Simulation summary

1. a-SiO2 surface covered with fluorine at 4.1 atoms/nm², reaction SiMe3(NMe2) → SiMe3* + NMe2* (opening one of the surface's Si-O bonds; SiMe3(NMe2) = (dimethylamino)trimethylsilane), simulation cell cross-section 1.45 nm²: r²SCAN+rVV10 (remark: an unconfirmed saddle; one patch of a glass that a learned potential made; the slab has a lower form) Si-O distance at the transition state (a bond that the reaction forms) 1.81 Å, N-Si distance at the transition state (a bond that the reaction forms) 1.80 Å, Si-N distance at the transition state (a bond that the reaction breaks) 2.29 Å, O-Si distance at the transition state (a bond that the reaction breaks) 1.99 Å, lower bound on the transition state's imaginary frequency 42 cm-1
2. Si(111) with a monolayer of F (one on each outermost Si atom), etch step (*Si)3SiF + H2O(g) → (*Si)3Si(OH) + HF(g) (H2O replacing F), supercell cross-section 1.15 nm²: r²SCAN+rVV10 Si-O distance at the transition state (a bond that the reaction forms) 1.80 Å, F-H distance at the transition state (a bond that the reaction forms) 1.27 Å, O-H distance at the transition state (a bond that the reaction breaks) 1.11 Å, Si-F distance at the transition state (a bond that the reaction breaks) 2.10 Å, lower bound on the transition state's imaginary frequency 618 cm-1